DFT results

Formula & Symmetry & Method & ε′(633 nm) & ε″(633 nm) \\
\hline
Cu2Sc2Zn15 & R-3m & DFT-r2SCAN & -1.3 & 18 \\
PSSc4Te2 & P2/m & DFT-r2SCAN & 2.5 & 12 \\
C4Nb3Ti & Cmmm & DFT-r2SCAN & 1.7 & 10 \\
NbRuSi & Ima2 & DFT-r2SCAN & 11 & 31 \\
B2CoFe & Pmn2_1 & DFT-r2SCAN & -0.43 & 23 \\
MgPd5Si & P4/mmm & DFT-r2SCAN & -4.1 & 22 \\
AuPd3Sb8 & R-3 & DFT-r2SCAN & 0.58 & 37 \\
SrNiIn3 & I4mm & DFT-r2SCAN & -5.4 & 14 \\
Rh3Ti & P6_3/mmc & DFT-r2SCAN & 20 & 40 \\
GeNb2Sb2Si & P-4m2 & DFT-r2SCAN & 21 & 17 \\
Au4RhZn5 & P4/mmm & DFT-r2SCAN & -15 & 10 \\
CrIn5Sr & P4/mmm & DFT-r2SCAN & -14 & 22 \\
NiAs-type IrSn & P6_3/mmc & DFT-r2SCAN & -8.6 & 17 \\
La3Si2Zn2 & C2/m & DFT-r2SCAN & 3.4 & 20 \\
AuPdScY & Amm2 & DFT-r2SCAN & -4.4 & 15 \\
Al3Nb2Rh & P6_3/mmc & DFT-r2SCAN & 0.22 & 20 \\
Ag2BaGa6 & Immm & DFT-r2SCAN & -0.67 & 30 \\
Zr2MnPd & P4/mmm & DFT-r2SCAN & -4.9 & 20 \\
ytterbium dicarbide & I4/mmm & DFT-r2SCAN & -1.7 & 4.7 \\
MnFe4 & I4/m & DFT-r2SCAN & -0.95 & 16 \\
LiRh3Si2 & P-3m1 & DFT-r2SCAN & 3.6 & 14 \\
HfNiPdZn & F-43m & DFT-r2SCAN & -0.25 & 9.1 \\
AuIr3Zn4 & I4/mmm & DFT-r2SCAN & -4.1 & 19 \\
CaNi2Zn3 & P6/mmm & DFT-r2SCAN & -5.7 & 13 \\